First-principles data

PBEsol gives Pb<sub>3</sub>ZrTi<sub>2</sub>O<sub>9</sub> (Pmm2) ((010) biaxial strain, ε = -1.5%) a V/N of 13.0 Å³ per atom.

PBEsol gives sodium nickel oxide (Cmcm) (spins antiparallel between neighbouring (110) planes) a unit-cell parameter a of 3.015 Å, a b lattice parameter of 5.019 Å, a cell parameter along the c axis of 10.42 Å, a density ρ of 4.798 g/cm3 and an average nearest-neighbor distance of 2.006 Å. Measurements on NaNiO2 (monoclinic low-temperature form, C2/m) find a density of 4.72 g/cm³.